Simulation summary

[SevenNet-0 (machine-learned potential)] Sr3As2O8 (#166): average volume per atom = 14.5 Å³/atom
[r2SCAN+rVV10] Mg4Au8Al3Si (#221): calculated bandgap energy = 0.00 eV
[LDA] Fe2PtAgNi4 (#123) (remark: without LO-TO splitting): ω_max(Γ) = 269 cm^-1
[PBEsol+DMFT] MgMn2SSe2 (#44), on the lattice of MgZn2SSe2: largest screened d-shell local moment in the paramagnetic phase = 4.785 Bohr magnetons, largest equal-time local magnetic moment of any d shell = 4.807 Bohr magnetons
[SevenNet-l3i5 (machine-learned potential)] Y3ZrO (#221): isotropic shear modulus μ (Hill approximation) = 27.73 GPa, Young's modulus E in the Hill approximation = 75.25 GPa, elastic modulus C11 = 117.5 GPa, elastic modulus C12 = 72.69 GPa, elastic modulus C44 = 31.97 GPa, VRH Poisson's ratio = 0.357
[OFR2] CoAu2AgIn (#156): magnetization M = 0.28 μB/atom
[PBEsol] americium monophosphide (#166) (remark: not the ground state): magnetization M = 0.00 μB/atom
[HSE06] zinc blende beryllium sulphide, +2% biaxial strain in the (001) plane: average volume per atom = 14.6 Å³/atom
[rVV10] LaY4 (I4/m) (remark: doubtful: it includes the strain energy of another functional's geometry): ΔHf = 0.03 eV per atom
[r²SCAN] tungsten silicide (#62), +1.6% biaxial strain in the (001) plane, other dimensions held: mean nearest-neighbour (NN) spacing = 2.523 Å, d_min(Si–first shell) = 2.435 Å, longest Si–X distance (X = first-shell neighbor) = 2.999 Å
[HSE06+D3(BJ)] Bi3InS6 (#166), R-3m order with 17% unlike pairs (remark: doubtful: it includes the strain energy of another functional's geometry): energy per atom referenced to the R3m atomic arrangement = 2.277 meV atom⁻¹
[PBEsol+SOC] CrRh (Pmma): N(E) within ~0.2 eV of EF = 1.001 states/eV per atom